Computed values

## Cu2ZnSiSe4 in I-42m, H in an interstitial position
the study of a defect (r²SCAN, against HSE06's band edges) results
E_f(defect) at E_F = (E_V + E_C)/2 for the most favorable chemical potentials: 1.92 eV

## Al2Te2Se in Cmc21, Zn-for-Al substitution
the study of a defect (r²SCAN+rVV10, against HSE06's band edges, with one trapped carrier's self-interaction removed) results
E_f(defect) at E_F = (E_V + E_C)/2 for the most favorable chemical potentials: -0.03 eV

## B4As3S4 in P-3, H in an interstitial position
the study of a defect (r²SCAN+rVV10, against HSE06's band edges) results
E_f(defect) at E_F = (E_V + E_C)/2 for the most favorable chemical potentials: 1.84 eV

## MgZn2BeTe4 in Pc, Sb on Te's site
the study of a defect (r²SCAN, against HSE06's band edges, with one trapped carrier's self-interaction removed) results
E_f(defect) at E_F = (E_V + E_C)/2 for the most favorable chemical potentials: 0.37 eV

## YTa3O9 (yttrium tantalum oxide) in P21/m, Cu in an interstitial position
the study of a defect (r²SCAN, against HSE06's band edges, with one trapped carrier's self-interaction removed) results
E_f(defect) at E_F = (E_V + E_C)/2 for the most favorable chemical potentials: 0.00 eV
E_f(Cu_i) at E_F = E_VBM + E_g/2 with μ_Cu at its elemental value: 0.00 eV

## Li2SrSn2Te4 (lithium strontium tin telluride) in R-3m, H in an interstitial position
the study of a defect (r²SCAN, against HSE06's band edges) results
E_f(defect) at E_F = (E_V + E_C)/2 for the most favorable chemical potentials: 1.46 eV

## ilmenite-type TiSnO3 in R-3, N-for-O substitution
the study of a defect (r²SCAN+rVV10, against HSE06's band edges) results
E_f(defect) at E_F = (E_V + E_C)/2 for the most favorable chemical potentials: 1.31 eV

## MgAl2SiN4 in Pc, Cl in an interstitial position
the study of a defect (r²SCAN, against HSE06's band edges) results
E_f(defect) at E_F = (E_V + E_C)/2 for the most favorable chemical potentials: 7.98 eV
E_f(Cl_i) at E_F = E_VBM + E_g/2 with μ_Cl at its elemental value: 5.64 eV

## GaAlSb2 (gallium aluminum antimonide) in P-4m2, Si-for-Sb substitution
the study of a defect (r²SCAN+rVV10, against HSE06's band edges) results
E_f(defect) at E_F = (E_V + E_C)/2 for the most favorable chemical potentials: 0.32 eV

## Cu2ZnSiS4 in Pmn21, Ni-for-Cu substitution
the study of a defect (r²SCAN, against HSE06's band edges) results
E_f(defect) at E_F = (E_V + E_C)/2 for the most favorable chemical potentials: 0.55 eV

## Bi14O16(SO2)(SO4)4 in C2, H in an interstitial position
the study of a defect (r²SCAN+rVV10, against HSE06's band edges, with one trapped carrier's self-interaction removed) results
E_f(defect) at E_F = (E_V + E_C)/2 for the most favorable chemical potentials: 0.15 eV

## chalcopyrite AgAlS2, Mg-for-Al substitution
the study of a defect (r²SCAN, against HSE06's band edges) results
E_f(defect) at E_F = (E_V + E_C)/2 for the most favorable chemical potentials: 0.11 eV